Calculated properties

B2AsBi (R3m, no. 160) (-1% uniaxial strain parallel to [11-20]) was studied in PET-MAD-S 1.6+D3(BJ) (machine-learned potential), where its atomic volume equals 16.7 Å³/atom.